crystal; case; theory; remark; result
2H-tungsten diselenide; chlorine–hydrogen defect pair (Cl_Se–H_i), 2H polytype, at the measured lattice, charge 0, Cs symmetry, local vibrational mode: the highest of 3, mainly a stretch of W-H; HSE06; -; harmonic wavenumber 2394 cm-1
planar-constrained hexagonal h-AlN with 12.5% of the cations replaced by Be and 12.5% by Hf; stress-free, one quasi-random Al36Be6Hf6N48 cell; r²SCAN+rVV10; not checked against measurements; "lattice constant a 3.305 Å; lattice constant c 4.270 Å"